Simulation summary

* Sb₂O₃(001) slab (space group No. 56), 8.1 Å film: DFT (PBE) (remark: doubtful: it includes the strain energy of another functional's geometry) surface energy per unit area 0.80 J/m²
* Ta₂C (space group No. 162): DFT (PBE) bulk modulus B0 269 GPa